DFT results

polar Pca2₁ HfO₂ containing Ba on 3.12% of cation sites together with compensating O-site vacancies on 1.56% of O sites, (111) film at -1% biaxial strain, one quasi-random Hf31BaO63 cell | r2SCAN+rVV10 | effective coordination number around Ba: 6.9 | average first-shell bond length of Ba: 2.581 Å | effective coordination number around Hf: 6.7 | average first-shell bond length of Hf: 2.122 Å | effective coordination number around O: 3.3 | average first-shell bond length of O: 2.122 Å